compound	symmetry	method	result
AuInAs2	P2/m, No. 10	r2SCAN meta-GGA	resistivity times mean free path along worst axis 27.9 ×10⁻¹⁶ Ω m²
Y2PdZn	P21/m, No. 11	r2SCAN meta-GGA	resistivity times mean free path along worst axis 23.6 ×10⁻¹⁶ Ω m²
TiNb4Rh5	P4/mmm	r2SCAN meta-GGA	resistivity times mean free path along worst axis 10.4 ×10⁻¹⁶ Ω m²
Zn2Sb	C2/m, No. 12	r2SCAN meta-GGA	resistivity times mean free path along worst axis 23.2 ×10⁻¹⁶ Ω m²
CaMg4Ag2	P42/mnm, No. 136	r2SCAN meta-GGA	resistivity times mean free path along worst axis 15.3 ×10⁻¹⁶ Ω m²
MgVRh2	P4/mmm, No. 123	r2SCAN meta-GGA	resistivity times mean free path along worst axis 20.8 ×10⁻¹⁶ Ω m²
La2MgPt4Zn3	P-4m2, No. 115	r2SCAN meta-GGA	resistivity times mean free path along worst axis 16.9 ×10⁻¹⁶ Ω m²
Rh3PdSi2	Pmc21, No. 26	r2SCAN meta-GGA	resistivity times mean free path along worst axis 23.7 ×10⁻¹⁶ Ω m²
HfVB4	Immm, No. 71	r2SCAN meta-GGA	resistivity times mean free path along worst axis 13.8 ×10⁻¹⁶ Ω m²; spin polarisation of current 0.0 %
Sr3Pt4Ga4	Immm, No. 71	r2SCAN meta-GGA	resistivity times mean free path along worst axis 19.5 ×10⁻¹⁶ Ω m²
HfTi5Rh6	Immm, No. 71	r2SCAN meta-GGA	resistivity times mean free path along worst axis 22.2 ×10⁻¹⁶ Ω m²
La2NiHfS5	Cmc21, No. 36	r2SCAN meta-GGA	resistivity times mean free path along worst axis 824 ×10⁻¹⁶ Ω m²
K3CaIr2O9	P63/mmc, No. 194	r2SCAN meta-GGA	resistivity times mean free path along worst axis 455 ×10⁻¹⁶ Ω m²
Tl2SbSe3	C2/m, No. 12	r2SCAN+rVV10	resistivity times mean free path along worst axis 951 ×10⁻¹⁶ Ω m²
CuMgSbSe3	P21/m, No. 11	r2SCAN meta-GGA	resistivity times mean free path along worst axis 256 ×10⁻¹⁶ Ω m²
ZrPd2Cu	Pmmn, No. 59	r2SCAN meta-GGA	resistivity times mean free path along worst axis 22.4 ×10⁻¹⁶ Ω m²